Simulation summary

MoS2 monolayer on a polar single-layer CuInP2Se6 substrate, 2×2 on 1×1 cells, the polar layer strained to fit, the polar layer's dipole towards MoS2, which lies on its side with the Cu by optB86b-vdW (remark: not checked against measurements) → conduction band discontinuity, Ec(MoS2) − Ec(polar layer) 0.071 eV, energy of the MoS2 conduction band bottom minus the vacuum energy under the polar layer -4.575 eV
stack of pseudomorphic GaP on Si(001), interface 2 by HISS (remark: not checked against measurements) → conduction band offset (CBM of GaP less that of Si) 0.31 eV
one layer of PtS2 placed on one layer of In2Se3 in its polar α phase, 2×2 on √3×√3 cells, rotated by 30°, the polar layer strained to fit, the polar layer's dipole towards PtS2, which lies on its fourfold side by rev-vdW-DF2 (remark: not checked against measurements) → conduction band discontinuity, Ec(PtS2) − Ec(polar layer) -0.121 eV, energy of the PtS2 conduction band bottom minus the vacuum energy under the polar layer -5.820 eV
stack of pseudomorphic Si0.75Ge0.25 on Si(001), interface 1 by TASK (remark: not checked against measurements) → conduction band offset (CBM of Si less that of Si0.75Ge0.25) -0.08 eV
ML AlS (GaSe prototype) atop polar ML α-In2Se3, 2×2 on √3×√3 cells, rotated by 30°, the polar layer strained to fit, the polar layer's dipole towards GaSe-type AlS, which lies on its fourfold side by HSE06 on r2SCAN+rVV10 geometries (remark: not checked against measurements) → conduction band offset (GaSe-type AlS's edge minus the polar layer's) 0.198 eV, conduction band edge of GaSe-type AlS relative to the vacuum below the polar layer -5.342 eV
pseudomorphic AlAs on GaAs(001), interface 1 by r2SCAN (remark: not checked against measurements) → conduction band offset (CBM of AlAs less that of GaAs) 0.34 eV
single InSe sheet on a polar monolayer Al2Te3 substrate of the α-In2Se3 structure type, 1×1 on 1×1 cells, the polar layer strained to fit, the polar layer's dipole away from InSe, which lies on its sixfold side by HSE06 on r2SCAN+rVV10 geometries (remark: not checked against measurements) → conduction band discontinuity, Ec(InSe) − Ec(polar layer) 0.470 eV, energy of the InSe conduction band bottom minus the vacuum energy under the polar layer -2.563 eV